First-principles data

- EtCp* → cyclo[C(CHCH3)CHCHCHCH]* + H* on Co(0001): RPBE//rev-vdW-DF2 (remark: not checked against measurements) reaction energy (each species adsorbed separately) 0.15 eV